[HSE12] Hf2Rh2Au in P4/mbm, (101) surface, 10.3 Å film (remark: doubtful): density of states within about 0.2 eV of the Fermi energy = 0.413 states/eV per atom
[LDA] MnSi2, (001) film, about 15 Å thick, with Au for the outermost Si: density of states within about 0.2 eV of the Fermi energy = 0.683 states/eV per atom, spin polarisation in the vicinity of the Fermi level = 4.93 %, largest local spin magnetic moment μ_spin = 1.634 μ_B
[HSE06] LaCoSi3 in I4mm: density of states within about 0.2 eV of the Fermi energy = 0.280 states/eV per atom
[rev-vdW-DF2] PdAuIn2 (110) surface in Fm-3m, 9.4 Å film (remark: doubtful): density of states within about 0.2 eV of the Fermi energy = 0.427 states/eV per atom